Computed values

formula, symmetry, case, functional, remark, result
wurtzite aluminum nitride, "P63mc, no. 186", "H interstitial defect next to a N monovacancy (H_{i}–V_{N}), charge +2, atom: N with 5 Al at 1.92 to 2.32 Å, 4.8 Å from the defect", HSE06 ΔSCF on r²SCAN geometries, such values missed their lab check; the H fills the vacancy, ΔBE(N 1s) vs. defect-free bulk 1.32 eV
β-Si3N4(0001) slab terminated by 6.0 NH2 and 6.0 NH per square nanometer of surface, -, "N atom (in ClH4HfN2; bonded to 2 H and Hf; one of 2 alike) of the adsorbed product of the step N-HfCl2(NH2)* + NH3 → N-HfCl(NH2)2* + HCl (earlier: HfCl4 binds at N-H and loses Cl as HCl, then NH3 replaces the grafted group's Cl with NH2, releasing HCl), coverage 0.67 per nm²", HSE06 ΔSCF on r²SCAN+rVV10 geometries, not checked against measurements; the product may have lower forms, N 1s CLS relative to N coordinated to 3 H in an isolated NH3 molecule -4.72 eV
hexagonal gallium nitride, -, "N monovacancy next to Ga-site Ge (VN–GeGa), charge 0, atom: N with 3 Ga at 1.93 to 1.96 Å and 1 Ge at 1.98 Å, 2.0 Å from the defect", HSE06 ΔSCF on r²SCAN geometries, such values missed their lab check, ΔBE(N 1s) vs. defect-free bulk -0.16 eV
(101) face of alpha-cristobalite SiO2 carrying 4.9 hydroxyls per square nanometre as single silanols, -, "N atom (in C7H12HfNO2; bonded to 2 C and Hf; accepting an H bond from O) of the adsorbed product of the step O-Hf(C5H5)(NMe2)2* + H2O2 → O-Hf(C5H5)(NMe2)(OOH)* + HNMe2 (earlier: HfCp(NMe2)3 binds at O-H and loses NMe2 as HNMe2), coverage 0.61 per nm²", r²SCAN ΔSCF on r²SCAN+rVV10 geometries, not checked against measurements; the product may have lower forms, "N 1s core-level shift relative to N bonded to 2 C and one Hf in gas-phase CpHf(NMe2)3 0.23 eV; N 1s BE shift (initial-state only, vs. N bound to 2 C and Hf in CpHf(NMe2)3 gas) 0.73 eV; N 1s final-state shift with respect to N bonded to 2 C and Hf in the free HfCp(NMe2)3 molecule -0.50 eV"
bare Ir(111), -, "N atom (bonded to 2 C and Zr, and to Ir of the surface; one of 3 alike) of intact adsorbed ZrCp(NMe2)3, coverage 0.98 per nm²", RPBE ΔSCF on r²SCAN+rVV10 geometries, "not checked against measurements; at best metastable, as a reacted form is lower", "shift in nitrogen 1s binding energy from that of nitrogen bonded to 2 C and Zr in gaseous cyclopentadienyl tris(dimethylamino)zirconium, after addition of the adsorbate-free surface's work function 1.37 eV"
diamond cubic Si, Fd-3m, "interstitial N next to interstitial N, charge 0, atom: N with 3 Si at 1.73 to 1.76 Å, part of the defect", r²SCAN ΔSCF, such values missed their lab check; one k-point can split like atoms by about 0.3 eV, "N 1s XPS chemical shift vs. N on the Si site (q = -1) -0.11 eV; initial-state component of the N 1s XPS chemical shift, referenced to nitrogen substituting for silicon in the -1 charge state -0.62 eV; final-state contribution to the N 1s core-level shift relative to N on the Si site in charge state -1 0.51 eV"
clean (110) surface of RuAl, -, "N atom (in C6H18N3Sn; bonded to 2 C and Sn, and to Al of the surface) of reacted Sn(NMe2)4 (split into C6H18N3Sn (on Al and Ru) and C2H6N (on Al and Ru)), coverage 1.00 per nm²", r²SCAN ΔSCF on r²SCAN+rVV10 geometries, not checked against measurements; other products may be lower, "N 1s binding energy shift with respect to N bound to 2 C and one Sn in gas-phase TDMASn after adding the work function of the adsorbate-free surface -0.65 eV; N 1s initial-state CLS (vs. N bonded to 2 C and Sn in gas-phase TDMASn, adsorbate-free surface work function added) 1.55 eV; final-state (screening) part of the N 1s shift (relative to N bonded to 2 C and Sn in gaseous Sn(NMe2)4, after adding the adsorbate-free surface's work function) -2.20 eV"
"HfO2 (amorphous, 6.7 surface OH per nm²)", -, "N atom (bonded to 2 C and Hf) of intact adsorbed HfCp(NMe2)3, coverage 0.84 per nm²", PBEsol ΔSCF on r²SCAN+rVV10 geometries, "not checked against measurements; one small patch, and a learned potential made the glass; at best metastable, as a reacted form is lower; a bond of the surface opens", N 1s core-level shift relative to N bonded to 2 C and one Hf in gas-phase CpHf(NMe2)3 -0.78 eV
clean Cu(111) surface, -, "N atom (bonded to 2 F, and to 2 Cu of the surface) of intact adsorbed NF2, coverage 1.14 per nm²", r²SCAN ΔSCF on r²SCAN+rVV10 geometries, not checked against measurements, "N 1s binding energy shift relative to N bonded to 3 H in gas-phase NH3, with the work function of the adsorbate-free surface added 0.05 eV; initial-state N 1s binding energy shift (vs. N bound to 3 H in gaseous NH3, work function of the adsorbate-free surface added) 5.14 eV; screening contribution ΔE_scr to the N 1s XPS shift from N with 3 H nearest neighbours in NH3 vapour, after adding the surface's pre-adsorption work function -5.09 eV"
layer of SiO2 on top of Si3N4, -, N atom (bonded to 3 Si at 1.70 to 1.74 Å; 1.1 Å into the amorphous SiO2 from the interface) in a stack, HSE06 ΔSCF, atoms' shifts narrowly missed their lab check; one small model of the interface; includes this model's interface dipole, N 1s core-level shift with respect to the mean binding energy in the a-Si3N4 interior 0.28 eV
clean Ru(0001) surface, -, "N atom (bonded to 3 Ru of the surface) of adsorbed atomic N, coverage 0.99 per nm²", r²SCAN ΔSCF on r²SCAN+rVV10 geometries, not checked against measurements, "N 1s binding energy shift relative to N bonded to 3 H in gas-phase NH3, with the work function of the adsorbate-free surface added -3.48 eV; initial-state N 1s binding energy shift (vs. N bound to 3 H in gaseous NH3, work function of the adsorbate-free surface added) 2.37 eV; screening contribution ΔE_scr to the N 1s XPS shift from N with 3 H nearest neighbours in NH3 vapour, after adding the surface's pre-adsorption work function -5.85 eV"
Si3N4/GaN (polar faces), -, N atom (bonded to 1 H at 1.02 Å and 2 Si at 1.77 to 1.80 Å; 1.8 Å into the amorphous Si3N4 from the interface at the N face (000-1) of GaN) in a stack, HSE06 ΔSCF, atoms' shifts narrowly missed their lab check; one small model of the interface; includes this model's interface dipole, N 1s BE shift (reference: mean peak position inside the GaN) 0.76 eV
m-phase HfO2(010) film between TiN(001) contacts, -, N atom (bonded to 6 Ti at 2.02 to 2.16 Å; 3.4 Å from the defect's centre; 2.1 Å into the electrode from the electrode's outer plane) at interstitial H (3.1 Å into the electrode from the electrode's outer plane) in a stack, LAK ΔSCF on r²SCAN geometries, "atoms' shifts narrowly missed their lab check; one small model of the interface; the stack has a lower, rebuilt form", N 1s CLS vs. the same atom with the defect absent -0.04 eV
bare amorphous InGaZnO4, -, "N atom (bonded to 2 C and In, and to Ga of the surface) of intact adsorbed In(NMe2)3, coverage 0.86 per nm²", PBEsol ΔSCF on r²SCAN+rVV10 geometries, "not checked against measurements; one small patch, and a learned potential made the glass", core-level N 1s binding-energy shift (relative to N bonded to 2 C and In in gaseous In(NMe2)3) 0.89 eV
bare Mo(110), -, "N atom (bonded to 2 C and Hf) of intact adsorbed Hf(NMe2)4, coverage 0.89 per nm²", r²SCAN ΔSCF on r²SCAN+rVV10 geometries, "not checked against measurements; the hole is probably overscreened in this small cell; a charge-transfer final state, so the main line may lie higher", "N 1s core-level shift (CLS) referenced to N with 2 C and one Hf as neighbors in the free Hf(NMe2)4 molecule, with the adsorbate-free substrate's work function added 0.00 eV; final-state (screening) part of the N 1s shift (relative to N bonded to 2 C and Hf in gaseous Hf(NMe2)4, after adding the adsorbate-free surface's work function) -1.61 eV"
"Al2O3 (amorphous, 7.2 surface OH per nm²)", -, "N atom (bonded to 2 C and Si, and to Al of the surface) of intact adsorbed SiMe3(NMe2), coverage 0.90 per nm²", HSE06 ΔSCF on r²SCAN+rVV10 geometries, "not checked against measurements; one small patch, and a learned potential made the glass; the surface is metastable, as it has a lower form", XPS chemical shift of N 1s with respect to N bonded to 2 C and one Si in gaseous (dimethylamino)trimethylsilane 1.23 eV